DFT results

Cs2Li2SeS (P-1) was studied in TPSS (remark: doubtful: it includes the strain energy of another functional's geometry), where its energy relative to the composition-weighted average of CsLiSe and CsLiS in their Cmcm forms equals 1.310 meV atom⁻¹.